## hydrogenated amorphous SiCN with 39 atomic percent hydrogen (simulated as Si36N22C28H54), reaction Si-N + H2O → Si-OH + H-N of one molecule with one Si-N bond, at one 1.77 Å bond picked for a low transition state, with the attacked Si bonded to 2 N and 2 C, and the leaving N to 1 H and 2 Si at angles of 116° and 118° to the bond, before the molecule comes
r2SCAN+rVV10 results
remark: the glass is a bond-switching model
attacked-Si Bader charge: 2.87 e
leaving N Bader charge: -1.93 e

## Si22C22O33H66 supercell representing low-k OSG (SiCOH) with one terminal methyl per Si, reaction Si-O + HCl → Si-Cl + H-O of one molecule with one Si-O bond, at one 1.64 Å bond picked for a low transition state, with the attacked Si bonded to O at 1.62, O at 1.64, O at 1.65 and C at 1.84 Å, and the leaving O to 2 Si at an angle of 127° to the bond, in the product
r2SCAN+rVV10 results
remark: the glass is a bond-switching model
attacked-Si Bader charge: 3.06 e
leaving O Bader charge: -1.45 e
atoms-in-molecules (AIM) net charge of the molecule's chlorine: -0.78 e
Bader effective charge of the H atom that undergoes transfer: 0.62 e

## porous organosilicate glass (SiCOH) with a CH3:Si ratio of 2:3 (Si27C18O45H54 model), reaction Si-CH3 + HCl → Si-Cl + CH4 of one molecule with one Si-CH3 bond, at one 1.83 Å bond picked as typical, with the attacked Si bonded to 3 O and 1 C, and the leaving C to 3 H and 1 Si at angles of 110°, 110° and 112° to the bond, in the product
r2SCAN+rVV10 results
remark: the glass is a bond-switching model
attacked-Si Bader charge: 3.20 e
atoms-in-molecules (AIM) net charge of the molecule's chlorine: -0.76 e

## borophosphosilicate glass with three B and two P to 14 Si (modelled as Si28B6P4O75), reaction Si-O + HF → Si-F + H-O of one molecule with one Si-O bond, at one 1.63 Å bond picked for a low transition state, with the attacked Si bonded to 4 O, and the leaving O to 2 Si at an angle of 126° to the bond, in the product
r2SCAN+rVV10 results
remark: the glass is a bond-switching model
attacked-Si Bader charge: 3.27 e
leaving O Bader charge: -1.47 e
atoms-in-molecules (AIM) net charge of the molecule's fluorine: -0.86 e
Bader effective charge of the H atom that undergoes transfer: 0.68 e

## hydrogenated amorphous silicon carbide (a-SiC:H, 42 at.% H, Si40C44H60 cell), reaction Si-H + H2O → Si-OH + H2 of one molecule with one Si-H bond, at one 1.49 Å bond picked for a low transition state, with the attacked Si bonded to H at 1.49, C at 1.86, C at 1.90 and C at 1.92 Å, and the leaving H to 1 Si, with the molecule beside it, before it reacts
r2SCAN+rVV10 results
remark: the glass is a bond-switching model
attacked-Si Bader charge: 2.72 e
leaving H Bader charge: -0.66 e
atoms-in-molecules (AIM) net charge of the molecule's oxygen: -1.23 e
Bader effective charge of the H atom that undergoes transfer: 0.61 e

## organosilicate glass (SiCOH) with one methyl group to three Si (modelled as Si30C10O55H30), reaction Si-O + H2 → Si-H + H-O of one molecule with one Si-O bond, at one 1.63 Å bond picked for a low transition state, with the attacked Si bonded to 4 O, and the leaving O to 2 Si at an angle of 126° to the bond, at the transition state
r2SCAN+rVV10 results
remark: the glass is a bond-switching model
attacked-Si Bader charge: 3.21 e
leaving O Bader charge: -1.53 e
Bader charge on the attacking H atom of the molecule: -0.50 e
Bader effective charge of the H atom that undergoes transfer: 0.45 e

## amorphous SiOCN with 11 at.% H (Si40O40N18C10H14 model), reaction Si-N + H2O → Si-OH + H-N of one molecule with one Si-N bond, at one 1.75 Å bond picked for a low product, with the attacked Si bonded to 2 O and 2 N, and the leaving N to 3 Si at angles of 125° and 126° to the bond, in the product
r2SCAN+rVV10 results
remark: the glass is a bond-switching model
attacked-Si Bader charge: 3.22 e
leaving N Bader charge: -2.02 e
atoms-in-molecules (AIM) net charge of the molecule's oxygen: -1.52 e
Bader effective charge of the H atom that undergoes transfer: 0.48 e

## non-crystalline MgSiO3, reaction Si-O + NH3 → Si-NH2 + H-O of one molecule with one Si-O bond, at one 1.56 Å bond picked for a low transition state and for a low product, with the attacked Si bonded to 4 O, and the leaving O to 1 Si and 1 Mg at an angle of 135° to the bond, in the product
r2SCAN+rVV10 results
remark: a learned potential made the glass; other bonds change too; the attacked bond doesn't fully break
attacked-Si Bader charge: 3.23 e
leaving O Bader charge: -1.51 e
atoms-in-molecules (AIM) net charge of the molecule's nitrogen: -1.56 e
Bader effective charge of the H atom that undergoes transfer: 0.65 e

## amorphous SiO2, reaction Si-O + HF → Si-F + H-O of one molecule with one Si-O bond, at one 1.62 Å bond picked as typical, with the attacked Si bonded to 4 O, and the leaving O to 2 Si at an angle of 128° to the bond, at the transition state
r2SCAN+rVV10 results
remark: a learned potential made the glass
attacked-Si Bader charge: 3.27 e
leaving O Bader charge: -1.57 e
atoms-in-molecules (AIM) net charge of the molecule's fluorine: -0.80 e
Bader effective charge of the H atom that undergoes transfer: 0.69 e

## amorphous SiBCN with 8 at.% H (Si28B24N54C8H10 model), reaction Si-N + H2O → Si-OH + H-N of one molecule with one Si-N bond, at one 1.72 Å bond picked as typical, with the attacked Si bonded to 3 N and 1 C, and the leaving N to 1 B and 2 Si at angles of 108° and 117° to the bond, before the molecule comes
r2SCAN+rVV10 results
remark: the glass is a bond-switching model
attacked-Si Bader charge: 3.02 e
leaving N Bader charge: -2.30 e

## carbon-bridged OSG (SiCOH) with bridging CH2:O = 1:3 (model Si32C16O48H32), reaction Si-C + NH3 → Si-NH2 + H-C of one molecule with one Si-C bond, at one 1.84 Å bond picked for a low product, with the attacked Si bonded to 3 O and 1 C, and the leaving C to 2 H and 2 Si at angles of 106°, 111° and 117° to the bond, with the molecule beside it, before it reacts
r2SCAN+rVV10 results
remark: the glass is a bond-switching model
attacked-Si Bader charge: 3.15 e
leaving C Bader charge: -1.43 e
atoms-in-molecules (AIM) net charge of the molecule's nitrogen: -1.19 e
Bader effective charge of the H atom that undergoes transfer: 0.40 e

## amorphous SiO2 with one OH group to six Si (modelled as Si36O75H6), reaction Si-OH + H2 → Si-H + H2O of one molecule with one Si-OH bond, at one 1.62 Å bond picked for a low transition state, with the attacked Si bonded to 4 O, and the leaving O to 1 H and 1 Si at an angle of 114° to the bond, in the product
r2SCAN+rVV10 results
remark: the glass is a bond-switching model
attacked-Si Bader charge: 3.11 e
Bader charge on the attacking H atom of the molecule: -0.66 e

## amorphous Si2N2O, reaction Si-N + HF → Si-F + H-N of one molecule with one Si-N bond, at one 1.75 Å bond picked as typical, with the attacked Si bonded to 1 O and 3 N, and the leaving N to 3 Si at angles of 87° and 134° to the bond, in the product
r2SCAN+rVV10 results
remark: a learned potential made the glass; other bonds change too
attacked-Si Bader charge: 3.18 e
leaving N Bader charge: -1.97 e
atoms-in-molecules (AIM) net charge of the molecule's fluorine: -0.86 e
Bader effective charge of the H atom that undergoes transfer: 0.46 e

## hydrogenated amorphous SiCN with 21 atomic percent hydrogen (simulated as Si46N32C26H28), reaction Si-N + H2O → Si-OH + H-N of one molecule with one Si-N bond, at one 1.79 Å bond picked as typical, with the attacked Si bonded to 4 N, and the leaving N to 3 Si at angles of 115° and 124° to the bond, before the molecule comes
r2SCAN+rVV10 results
remark: the glass is a bond-switching model
attacked-Si Bader charge: 3.02 e
leaving N Bader charge: -2.30 e

## amorphous hydrogenated silicon with 10 at.% hydrogen content (simulated as H12Si108), reaction Si-Si + NH3 → Si-NH2 + H-Si of one molecule with one Si-Si bond, at one 2.37 Å bond picked as typical, with the attacked Si bonded to 4 Si, and the leaving Si to 4 Si at angles of 90°, 96° and 116° to the bond, in the product
r2SCAN+rVV10 results
remark: a learned potential made the glass; other bonds change too
attacked-Si Bader charge: 0.58 e
leaving Si Bader charge: 1.30 e
atoms-in-molecules (AIM) net charge of the molecule's nitrogen: -1.67 e
Bader effective charge of the H atom that undergoes transfer: -0.64 e

## amorphous Si42C10O64 cell representing H-free SiOC with 9 at.% C, reaction Si-O + NH3 → Si-NH2 + H-O of one molecule with one Si-O bond, at one 1.68 Å bond picked for a low transition state and for a low product, with the attacked Si bonded to 3 O and 1 C, and the leaving O to 2 Si at an angle of 125° to the bond, in the product
r2SCAN+rVV10 results
remark: the glass is a bond-switching model
attacked-Si Bader charge: 3.11 e
leaving O Bader charge: -1.50 e
atoms-in-molecules (AIM) net charge of the molecule's nitrogen: -1.63 e
Bader effective charge of the H atom that undergoes transfer: 0.65 e